Computed values

* Ga3AsSb2(010) surface [Imm2, No. 44], 19.0 Å thin film: PET-MAD-S 1.6 (machine-learned potential) surface energy 0.5 J/m2
* delta-MoN [P63mc], O substituting for N (site 2 of 2), 1 in 16: DFT-PBE lattice constant a 5.734 Å, lattice constant c 5.689 Å, mean distance from the doped site to its 6 nearest neighbours 2.248 Å, change in volume per atom 0.249 %
* WMo2S6 [Cm, No. 8]: DFT-HSE06 computed band gap 1.4 eV
* CoMn(10-10) surface [R-3m, No. 166], 4.2 Å thin film: DFT-PBE (remark: doubtful) density of states within about 0.2 eV of the Fermi level 1.824 states/eV per atom